Simulation summary

## InAl₃As₄ (P-43m), Ru substituting for Al, alloy with an ordered atomic arrangement
hybrid DFT (HSE06) results
remark: less sure for a partly filled d or f shell
charge-state transition level (+/0) referenced to the VBM: 0.69 eV
charge-state transition level (+/0) under the CBM: 1.46 eV
charge-state transition level (0/−) referenced to the VBM: 1.40 eV
charge-state transition level (0/−) under the CBM: 0.75 eV